## H at an interstitial site in amorphous InGaZnO₄ formed by cooling at 3 K/ps, charge +1, as a hydroxyl whose O is bonded to Ga at 1.89 Å, Zn at 2.03 Å, Zn at 2.13 Å, with the next O 1.54 Å from H
r²SCAN results
remark: a learned potential made the glass; this method's wavenumbers just missed their lab check
harmonic O–H stretch wavenumber: 2668 cm^-1
O-H bond length: 1.018 angstrom
net Bader charge of H: 0.61 e